At the r2SCAN meta-GGA level, CdP2 (space group Pna21) shows a Fröhlich coupling constant αh of 0.39 and an electron polaron coupling constant α of 0.36. At the r2SCAN meta-GGA level, Sn2OF5 (space group No. 12) shows a Fröhlich coupling constant αh of 8.3 and an electron polaron coupling constant α of 3.6. At the r2SCAN meta-GGA level, argutite (GeO2) shows a Fröhlich coupling constant αh of 2.5 and an electron polaron coupling constant α of 1.1. At the r2SCAN meta-GGA level, MgZnTe2 (space group No. 122) shows a Fröhlich coupling constant αh of 0.82 and an electron polaron coupling constant α of 0.40. According to r2SCAN meta-GGA, Mg6TiO8 (space group No. 225) has a Fröhlich coupling constant αh of 6.5 and an electron polaron coupling constant α of 5.8. At the r2SCAN meta-GGA level, BaYCuS3 (space group No. 63) shows a Fröhlich coupling constant αh of 2.0 and an electron polaron coupling constant α of 1.6. At the r2SCAN meta-GGA level, MgGa2SiN4 (space group No. 121) shows a Fröhlich coupling constant αh of 1.3 and an electron polaron coupling constant α of 0.62. At the r2SCAN meta-GGA level, FeAl3 (space group No. 136) shows a Fröhlich coupling constant αh of 0.33 and an electron polaron coupling constant α of 0.41. According to r2SCAN meta-GGA, BeSnP2 (space group No. 122) has a Fröhlich coupling constant αh of 0.19 and an electron polaron coupling constant α of 0.21. At the r2SCAN meta-GGA level, Ge(TeO3)2 (space group No. 14) shows a Fröhlich coupling constant αh of 4.0 and an electron polaron coupling constant α of 3.4. According to r2SCAN meta-GGA, SrAl4O7 (space group No. 15) has a Fröhlich coupling constant αh of 7.4 and an electron polaron coupling constant α of 2.4. According to r2SCAN meta-GGA, Ga8As7P (space group F-43m) has a Fröhlich coupling constant αh of 0.15 and an electron polaron coupling constant α of 0.064. At the r2SCAN meta-GGA level, alpha-ZnP2 (space group No. 96) shows a Fröhlich coupling constant αh of 0.16 and an electron polaron coupling constant α of 0.26. At the r2SCAN meta-GGA level, GaAlP2 (space group No. 160) shows a Fröhlich coupling constant αh of 0.30 and an electron polaron coupling constant α of 0.24. At the r2SCAN meta-GGA level, SrZnO2 (space group No. 62) shows a Fröhlich coupling constant αh of 5.5 and an electron polaron coupling constant α of 1.6. According to r2SCAN meta-GGA, CaIn2O4 (space group No. 227) has a Fröhlich coupling constant αh of 4.2 and an electron polaron coupling constant α of 1.3. According to r2SCAN meta-GGA, Zn3BeSe4 (space group No. 215) has a Fröhlich coupling constant αh of 0.91 and an electron polaron coupling constant α of 0.41. At the r2SCAN meta-GGA level, SiO2 (space group I-42d) shows a Fröhlich coupling constant αh of 4.8 and an electron polaron coupling constant α of 1.7. According to r2SCAN meta-GGA, CaCu2S2 (space group No. 164) has a Fröhlich coupling constant αh of 0.89 and an electron polaron coupling constant α of 0.51. At the r2SCAN meta-GGA level, chalcopyrite BeGeAs2 shows a Fröhlich coupling constant αh of 0.092 and an electron polaron coupling constant α of 0.091. At the r2SCAN meta-GGA level, CuGaSiSe4 (space group I-4) shows a Fröhlich coupling constant αh of 0.58 and an electron polaron coupling constant α of 0.33. At the r2SCAN meta-GGA level, Ca2GeO4 (space group Pnma) shows a Fröhlich coupling constant αh of 7.0 and an electron polaron coupling constant α of 2.0. According to r2SCAN meta-GGA, cubic RbMgF3 has a Fröhlich coupling constant αh of 10 and an electron polaron coupling constant α of 3.4. According to r2SCAN meta-GGA, BaSi(PO4)2 (space group No. 12) has a Fröhlich coupling constant αh of 6.4 and an electron polaron coupling constant α of 2.8. At the r2SCAN meta-GGA level, MgGaAlTe3Se (space group P1) shows a Fröhlich coupling constant αh of 0.85 and an electron polaron coupling constant α of 0.54. At the r2SCAN meta-GGA level, MgHgSeS (space group No. 160) shows a Fröhlich coupling constant αh of 1.4 and an electron polaron coupling constant α of 0.58. According to r2SCAN meta-GGA, wurtzite-stannite Cu2HgSiSe4 has a Fröhlich coupling constant αh of 0.60 and an electron polaron coupling constant α of 0.25. At the r2SCAN meta-GGA level, MgZnSe2 (space group No. 26) shows a Fröhlich coupling constant αh of 1.4 and an electron polaron coupling constant α of 0.56. At the r2SCAN meta-GGA level, corundum-type In2O3 (space group R-3c) shows a Fröhlich coupling constant αh of 4.1 and an electron polaron coupling constant α of 0.87. According to r2SCAN meta-GGA, Mg3BN3 (space group P4/mmm) (remark: By 300 K the gap moves by over half of itself, which is too much for a theory of second order) has a Fröhlich coupling constant αh of 3.1 and an electron polaron coupling constant α of 1.1. According to r2SCAN meta-GGA, Ag2GaAlO4 (space group No. 164) has an electron polaron coupling constant α of 0.85. At the r2SCAN meta-GGA level, zinc-blende GaP (space group F-43m) shows a Fröhlich coupling constant αh of 0.21 and an electron polaron coupling constant α of 0.18.